Computed values

tetragonal Na₉Li₁₆Lu₆Ir₅ intermetallic [P4/mmm] was studied in r2SCAN, where its imaginary part of the interband dielectric function averaged over 800–2500 nm equals 14.1, its volume-normalized absorption cross-section of a small spherical particle in water, averaged over λ = 700–1350 nm equals 2.8 μm² per μm³ and its volume-normalized absorption cross-section of a small spherical particle in water, averaged over λ = 400–700 nm equals 76.1 μm² per μm³.

Within r2SCAN, Sc2Ru12P7 [P-6] is found to have an imaginary part of the interband dielectric function averaged over 800–2500 nm of 33.8, a volume-normalized absorption cross-section of a small spherical particle in water, averaged over λ = 700–1350 nm of 3.6 μm² per μm³ and a volume-normalized absorption cross-section of a small spherical particle in water, averaged over λ = 400–700 nm of 11.0 μm² per μm³.

tetragonal Pd₈Pt₁₁Zn₅ intermetallic [P4/mmm] was studied in r2SCAN, where its imaginary part of the interband dielectric function averaged over 800–2500 nm equals 73.8, its volume-normalized absorption cross-section of a small spherical particle in water, averaged over λ = 700–1350 nm equals 2.8 μm² per μm³ and its volume-normalized absorption cross-section of a small spherical particle in water, averaged over λ = 400–700 nm equals 14.5 μm² per μm³.

Within r2SCAN, cubic BaNbO₃ is found to have an imaginary part of the interband dielectric function averaged over 800–2500 nm of 0.2, a volume-normalized absorption cross-section of a small spherical particle in water, averaged over λ = 700–1350 nm of 52.4 μm² per μm³ and a volume-normalized absorption cross-section of a small spherical particle in water, averaged over λ = 400–700 nm of 7.8 μm² per μm³.

Within r2SCAN, Heusler LiRhGa₂ is found to have an imaginary part of the interband dielectric function averaged over 800–2500 nm of 13.0, a volume-normalized absorption cross-section of a small spherical particle in water, averaged over λ = 700–1350 nm of 4.0 μm² per μm³ and a volume-normalized absorption cross-section of a small spherical particle in water, averaged over λ = 400–700 nm of 24.2 μm² per μm³.

cubic MgCu₄In intermetallic [F4̄3m] was studied in r2SCAN, where its imaginary part of the interband dielectric function averaged over 800–2500 nm equals 22.5, its volume-normalized absorption cross-section of a small spherical particle in water, averaged over λ = 700–1350 nm equals 6.2 μm² per μm³ and its volume-normalized absorption cross-section of a small spherical particle in water, averaged over λ = 400–700 nm equals 14.1 μm² per μm³.

Within r2SCAN, monoclinic Rh₂Al₉ intermetallic [P2₁/c] is found to have an imaginary part of the interband dielectric function averaged over 800–2500 nm of 41.2, a volume-normalized absorption cross-section of a small spherical particle in water, averaged over λ = 700–1350 nm of 3.6 μm² per μm³ and a volume-normalized absorption cross-section of a small spherical particle in water, averaged over λ = 400–700 nm of 9.1 μm² per μm³.

rhombohedral Ti₂TaMo₄ intermetallic [R3̄m] was studied in r2SCAN, where its imaginary part of the interband dielectric function averaged over 800–2500 nm equals 52.5, its volume-normalized absorption cross-section of a small spherical particle in water, averaged over λ = 700–1350 nm equals 3.9 μm² per μm³ and its volume-normalized absorption cross-section of a small spherical particle in water, averaged over λ = 400–700 nm equals 11.0 μm² per μm³.

1T-lithium titanium disulfide was studied in r2SCAN, where its imaginary part of the interband dielectric function averaged over 800–2500 nm equals 6.3, its volume-normalized absorption cross-section of a small spherical particle in water, averaged over λ = 700–1350 nm equals 14.4 μm² per μm³ and its volume-normalized absorption cross-section of a small spherical particle in water, averaged over λ = 400–700 nm equals 7.0 μm² per μm³.

Within r2SCAN, Mg2Ir3Si [P63/mmc] is found to have an imaginary part of the interband dielectric function averaged over 800–2500 nm of 42.9, a volume-normalized absorption cross-section of a small spherical particle in water, averaged over λ = 700–1350 nm of 4.5 μm² per μm³ and a volume-normalized absorption cross-section of a small spherical particle in water, averaged over λ = 400–700 nm of 18.4 μm² per μm³.

Hf5Te4 [I4/m] was studied in r2SCAN, where its imaginary part of the interband dielectric function averaged over 800–2500 nm equals 31.1, its volume-normalized absorption cross-section of a small spherical particle in water, averaged over λ = 700–1350 nm equals 6.8 μm² per μm³ and its volume-normalized absorption cross-section of a small spherical particle in water, averaged over λ = 400–700 nm equals 19.0 μm² per μm³.

Within r2SCAN, tetragonal Nb₂Sn intermetallic [I4/mmm] is found to have an imaginary part of the interband dielectric function averaged over 800–2500 nm of 29.9, a volume-normalized absorption cross-section of a small spherical particle in water, averaged over λ = 700–1350 nm of 3.9 μm² per μm³ and a volume-normalized absorption cross-section of a small spherical particle in water, averaged over λ = 400–700 nm of 10.7 μm² per μm³.

Within r2SCAN, CaNi2Si [P63/mmc] is found to have an imaginary part of the interband dielectric function averaged over 800–2500 nm of 9.9, a volume-normalized absorption cross-section of a small spherical particle in water, averaged over λ = 700–1350 nm of 5.5 μm² per μm³ and a volume-normalized absorption cross-section of a small spherical particle in water, averaged over λ = 400–700 nm of 27.2 μm² per μm³.

rhombohedral Sc₂SnP (scandium tin phosphide) [R3̄m] was studied in r2SCAN, where its imaginary part of the interband dielectric function averaged over 800–2500 nm equals 26.0, its volume-normalized absorption cross-section of a small spherical particle in water, averaged over λ = 700–1350 nm equals 4.7 μm² per μm³ and its volume-normalized absorption cross-section of a small spherical particle in water, averaged over λ = 400–700 nm equals 16.1 μm² per μm³.

Within r2SCAN, SrRu2Ge2 [I4/mmm] is found to have an imaginary part of the interband dielectric function averaged over 800–2500 nm of 26.9, a volume-normalized absorption cross-section of a small spherical particle in water, averaged over λ = 700–1350 nm of 8.0 μm² per μm³ and a volume-normalized absorption cross-section of a small spherical particle in water, averaged over λ = 400–700 nm of 15.6 μm² per μm³.

Within r2SCAN, trigonal ScNbNi₂P₁₆ (scandium niobium nickel phosphide) [P312] is found to have an imaginary part of the interband dielectric function averaged over 800–2500 nm of 44.1, a volume-normalized absorption cross-section of a small spherical particle in water, averaged over λ = 700–1350 nm of 5.1 μm² per μm³ and a volume-normalized absorption cross-section of a small spherical particle in water, averaged over λ = 400–700 nm of 12.3 μm² per μm³.